Computed values

Ca4Nb2O9 (P-3c1) by r²SCAN → E_f -3.23 eV/atom
strontium nickel tungstate (101) (I4/m) by r²SCAN → surface formation energy 1.19 J m⁻²
yttrium oxyselenide (P3̄m1) by Boltzmann equation in r2SCAN → Wigner coherence term as a fraction of the total lattice thermal conductivity at 300 K (r2SCAN, Boltzmann transport) 0.81 %, r2SCAN Boltzmann-transport lattice thermal conductivity anisotropy (highest/lowest direction) at 300 K 1.16, 300 K lattice thermal conductivity (LTC) in the lowest-κ direction from r2SCAN Boltzmann transport calculations 13.57 W/(m·K), mean relative phonon linewidth at 300 K (r2SCAN) 1.1 %, mean phonon thermal conductivity at 300 K calculated with the r2SCAN functional 15.02 W/(m·K)
ZnAlSbTe (R3m), start: r²SCAN by GW (G0W0@r2SCAN) → calculated band gap 2.29 eV